[r2SCAN] ScNbO4 (space group P2_1/c, No. 14), NSP calculation: density = 4.70 g/cm3, cohesive energy of the solid = 6.96 eV/atom
[r²SCAN+U] Li3FeO4 (space group Cmmm, No. 65): density = 3.61 g/cm3, energy above the convex hull of competing phases = 79 meV per atom, total density of states (TDOS) at E_F = 0.14 per eV per atom
[r2SCAN] La2MgGe2 (space group P4/mbm, No. 127): density = 5.68 g/cm3, energy above the convex hull of competing phases = -24 meV per atom, cohesive energy of the solid = 4.32 eV/atom, total density of states (TDOS) at E_F = 0.34 per eV per atom
[r2SCAN] BaRu2Ge2 (space group I4/mmm, No. 139): density = 7.56 g/cm3, cohesive energy of the solid = 4.99 eV/atom, total density of states (TDOS) at E_F = 0.37 per eV per atom